DFT results

Calculations on MoOs<sub>3</sub> (space group P6<sub>3</sub>/mmc) with DFT (r2SCAN) yield a L* value of 77, a CIELAB a* of 2, a b* (CIELAB color) of -5 and a C* (CIELAB color) of 6.
With DFT (r2SCAN), we obtain for K<sub>2</sub>ZrV<sub>2</sub>O<sub>8</sub> (space group P-3) a modulus of the zirconium nuclear quadrupole coupling e²Qq/h of 3.11 MHz, a highest zero-field quadrupole resonance frequency of the Zr nuclei of 0.934 MHz, a V<sub>zz</sub> at the V nucleus of 0.078 ×10²¹ V/m², a V quadrupolar asymmetry parameter η<sub>Q</sub> of 0.00, a modulus of the vanadium nuclear quadrupole coupling e²Qq/h of 0.098 MHz and a highest zero-field quadrupole resonance frequency of the V nuclei of 0.021 MHz.
Calculations on BaAu<sub>6</sub>Sn<sub>2</sub> (space group P4/mmm) with DFT (r2SCAN) yield a wavelength of the reflectance dip of 690 nm and a reflectance at the dip minimum of 55 %.
With DFT (r2SCAN), we obtain for ScRhGe (space group P-62m) a DOS(E<sub>F</sub>) of 0.34 per eV per atom.
With hybrid DFT (HSE06), we obtain for NiGa<sub>2</sub>GeO<sub>6</sub> (space group C2/c) a theoretical minimum vertical gap between the valence and conduction bands of 3.59 eV.
With DFT (r2SCAN), we obtain for beta-trisodium hexahydroaluminate (space group Fm-3m) an elastic shear modulus of 16.2 GPa, a Young modulus of 41.6 GPa, a Poisson's ratio of 0.29, a density ρ of 1.49 g/cm^3, a B of 32.4 GPa and a universal anisotropy factor A<sub>U</sub> of 0.67. As measured, Na3AlH6 (P21/c) has a density of 1.45 g/cm³.
With DFT (r2SCAN), we obtain for K<sub>3</sub>Ac<sub>2</sub>CdO<sub>6</sub> (space group C2/m) a magnetic polarization J of 0.053 T and a spin polarization at the Fermi level of -100 %.
With DFT (r2SCAN), we obtain for MgPd<sub>2</sub>Zn<sub>2</sub> (space group C2/m) a ρλ along the worst axis of 17.3 ×10⁻¹⁶ Ω m².